gaseous MoH2F3⁻, anion of: trifluorodihydridomolybdenum by ωB97M-V//ωB97X-D3(BJ) → lowest-energy spin multiplicity 3
amorphous In-Ga-Zn oxide (In:Ga:Zn = 2:2:1), Zn atom (bonded to 4 O; 2.44 Å from the defect) at interstitial H (charge -1; as a hydroxyl; nearest metals Ga at 2.4 Å, Zn at 2.4 Å, Ga at 2.6 Å, In at 2.8 Å and Zn at 2.9 Å) by r²SCAN (remark: not checked against measurements; a learned potential made the glass; it may ionize in a larger cell; metals trap two of the electrons, and in HSE06 such forms are almost never as stable as charge +1; without the cell's charged background, about 0.2 eV higher per unit of positive charge; with the core hole its sign may differ) → Zn 1s binding energy shift in the initial-state approximation, relative to the Zn mean in the pristine film 0.34 eV, initial-state Zn 1s core-level binding energy shift relative to the same atom in the defect-free structure 0.45 eV
NiSi (bare (010) surface, Pnma, b = shortest axis), etch step CCl4(g) → CCl2 (on 2 Ni) + 2 Cl (each on 1 Si), where the CCl2 is held only through its Cl, with no bond from its C to the surface (CCl4 breaking its C-Cl bond), periodic surface cell, 1.13 nm² in area by RPBE//r2SCAN+rVV10 (remark: not checked against measurements; a far lower form of the product probably exists; a structure isn't fully relaxed; the surface is metastable, as it has a lower form) → reverse activation energy 1.23 eV
InGaZnO4 [P2/m, #10], (Hf_In–V_O) defect complex, ordered-cation model, In site coordinated by 6 O at 2.19 Å on average and O site by 3 In and 1 Zn at 2.12 Å on average, total magnetization 1 μB (q = +2) and 0 μB (q = +1), q = +2 in a metastable geometry by DD-r2SCAN (remark: one charge is never the lowest (negative U); the pair isn't bound at some charges; one vibration describes it poorly; such values missed their lab check) → SHR in charge state +2, from the geometry of charge state +1 61, effective phonon energy at charge +2, +2/+1 configuration coordinate 19 meV, SHR in charge state +1, from the geometry of charge state +2 46, effective phonon energy at charge +1, +2/+1 configuration coordinate 19 meV, free-to-bound emission linewidth at 0 K (hole capture in charge state +1) 0.44 eV
the gas-phase reaction AsH2(tBu) → AsH + isobutane by ωB97M(2)//PBE0-D3(BJ) (remark: not checked against measurements) → heat of reaction at 298 K (ΔH, negative if exothermic) 132.6 kJ/mol
wurtzite GaN [P63mc], Fe on Ga's site next to interstitial H, charge 0, spin 2, about Cs symmetry, nucleus: Ga with 4 N at 1.92 to 1.96 Å, 3.25 Å from the atom with the most spin, mean of 2 alike by HSE06 (remark: the isotropic part lacks core polarization) → A_iso(⁶⁹Ga) 15.9 MHz, dipolar hyperfine coupling T(⁶⁹Ga) (A∥ = A_iso + 2T) 1.19 MHz
TaCl5 adsorbed on amorphous HfO2 with 6.7 OH per nm², coverage 0.84 per nm², intact by r2SCAN+rVV10 (remark: one small patch, and a learned potential made the glass; a bond of the surface opens) → net charge of the adsorbed species by Bader partitioning -0.29 e, vacuum energy level shift on adsorption 1.67 eV
CuAu-ordered Ga0.5Al0.5As [P-4m2, #115], W_Ga, atomically ordered alloy by r²SCAN (remark: this charge state isn't settled) → tungsten Bader net charge at a total defect charge of 0 0.88 e, tungsten Bader net charge at a total defect charge of -1 0.75 e